Simulation summary

At the HSE03 level, an orthorhombic CHf₂N₂Nb₂(100) slab (Imm2, #44) (6.6 Å thin film) shows a work function of 2.89 eV.
According to r²SCAN, a trigonal InSn₂Te₃(112̄0) slab (P3̄m1, #164) (4.4 Å thin film) has a work function of 4.14 eV.
At the LDA level, a tetragonal AgAuHfZr(110) slab (P4mm, #99) (12.2 Å thin film) shows a work function of 4.51 eV.
According to r2SCAN+D3(BJ)-ATM+SOC, a tetragonal MgSnZr₂(100) slab (I4/mmm, #139) (6.5 Å thin film) has a work function of 3.77 eV.
According to r²SCAN, an orthorhombic GePd₅PtSi₂(010) slab (Amm2, #38) (5.6 Å thin film) (remark: doubtful: the k-mesh, or the interpolation on it, may be too coarse) has a work function of 4.66 eV.
According to SCAN+rVV10, the (001) surface of V7Mo2 (C2/m) (8.5 Å film) has a work function of 3.84 eV.
At the r²SCAN level, a monoclinic Ag₂Al(100) slab (C2/c, #15) (3.5 Å thin film) shows a work function of 4.33 eV.
According to r²SCAN, the (11-20) surface of CoPdCuSn (P3m1) (5.8 Å film) has a work function of 4.41 eV.
At the r²SCAN level, the (110) surface of Ti2GeSi3 (Pmm2) (4.5 Å film) shows a work function of 3.93 eV.
According to LDA, a hexagonal Sc₂Se(101̄0) slab (P6₃/mmc, #194) (9.2 Å thin film) has a work function of 3.17 eV.
According to PBEsol, a tetragonal Fe₈Ga(110) slab (I4/mmm, #139) (11.9 Å thin film) has a work function of 5.08 eV.
According to HSE06, a tetragonal CaHfIr(100) slab (P4/nmm, #129) (4.5 Å thin film) has a work function of 2.63 eV.